Computed values

| Formula | Symmetry | System | Functional | Remark | Result |
|---|---|---|---|---|---|
| TaNb2WCo12 | P3m1 | Zr substituting for Nb (site 1 of 2), 1 in 6 | DFT (PBEsol) | - | density of states within about 0.4 eV of the Fermi energy 1.027 states/eV per atom |
| AuSbTe2 | Cmmm | neutral tellurium antisite on the antimony site (Te_Sb), supercell size: 32 atoms | rev-vdW-DF2 | - | density of states within about 0.4 eV of the Fermi energy 0.511 states/eV per atom |
| La2Rh4Ge3Si | P-4m2 | neutral germanium antisite on the silicon site (Ge_Si), supercell size: 40 atoms | r²SCAN+SOC | - | density of states within about 0.4 eV of the Fermi energy 0.566 states/eV per atom |
| ordered Mg0.25Zn0.75O | Cmcm | - | DFT (PBEsol) | - | heat of formation -1.74 eV/atom |
| nickel gallium germanide Ni4Ga3Ge | R3 | neutral interstitial nitrogen atom (N_i), supercell size: 32 atoms | r2SCAN meta-GGA | - | maximum atomic displacement in the host lattice 0.350 Å |
| intermetallic BaCa2Mg2Sn2 | R-3m | (10-11) surface plane, 13.0 Å thick film | HSE06 hybrid DFT | doubtful: it includes the strain energy of another functional's geometry | surface energy γ 0.76 J/m² |
| Zr4Cu4SiGe3As4 | I-42m | - | SOGGA | - | formation energy referenced to the P4/nmm phases of ZrCuGeAs and ZrCuSiAs 1.551 meV/atom |
| intermetallic CaMg4Ag2 | P4_2/mnm | - | r2SCAN meta-GGA | - | heat of formation -0.19 eV/atom |
| tantalum nickel sulfide Ta2NiS4 | P-3m1 | ultrathin sheet, thickness 1 layer | HSE06+D3(BJ) | - | total magnetic moment per atom 0.25 μB per atom |
| HfSTe | P2_1/m | neutral interstitial copper atom (Cu_i), 24 atoms per supercell, pure elements as reference | optB88-vdW | doubtful: it includes the strain energy of another functional's geometry | formation enthalpy 0.74 eV |
| VAu7Cu8 | C2/m | far pair | rMS-RPBEl | - | density of states within about 0.4 eV of the Fermi energy 0.384 states/eV per atom; spin polarization around the Fermi energy 11.40 %; total spin moment m_s of the cell 5.041 μB; largest local magnetic moment (spin contribution) 2.151 μB |
| intermetallic Ti2TaBi | - | (110) slab, thickness ≈ 12 Å | SOGGA | - | density of states within about 0.2 eV of the Fermi energy 0.873 states/eV per atom |